hybrid DFT (HSE06) run on Sc6AlN7 (Immm), +0.8% biaxial strain parallel to (001) finished: calculated E_gap = 1.16 eV
PBEsol+DMFT run on TaIrRhZn (I-4m2), +1.5% uniaxial deformation along [001] finished: calculated E_gap = 0.00 eV
PBEsol+DMFT run on Ti2GaAl (Fm-3m) finished: calculated E_gap = 0.00 eV
hybrid DFT (HSE06) run on ZrTi2B6 (R-3m) finished: calculated E_gap = 0.00 eV
HISS run on ZnIn2SnN4 (I-4) finished: calculated E_gap = 1.49 eV
HISS run on Sc2AgZn (Cmcm) finished: calculated E_gap = 0.00 eV
hybrid DFT (HSE06) run on B2PSb (I-42d), in the unit cell of B2PAs finished: calculated E_gap = 1.51 eV
hybrid DFT (HSE06) run on SnPbGe2Te6 (P312) finished: calculated E_gap = 0.00 eV
hybrid DFT (HSE06) run on wurtzite zinc(II) sulfide, at a pressure of 4 GPa finished: calculated E_gap = 3.53 eV; vs experiment: ZnS (2H, P63mc) at ambient pressure: band gap = 3.91 eV (2 K, gap at Gamma)
WC run on BeZnSi2Sb4 (I-4) finished: calculated E_gap = 0.50 eV
LDA+SOC run on GaAl3PAs3 (Cm), -1% biaxial strain parallel to (010) finished: calculated E_gap = 1.19 eV
DFT (PBEsol) run on Ta3NbAs4Se4 (Pm) finished: calculated E_gap = 0.00 eV
hybrid DFT (HSE06) run on In2Ga2AsSb3 (P3m1) finished: calculated E_gap = 0.00 eV
DFT (PBEsol) run on Pt5GaP (P4/mmm), -4.5% uniaxial deformation along [110] finished: calculated E_gap = 0.00 eV
PBEsol+DMFT run on Nb3VAu4Al4 (C2/m) finished: calculated E_gap = 0.00 eV
hybrid DFT (HSE06) run on CsRbLi4I6 (C2/m) finished: calculated E_gap = 4.62 eV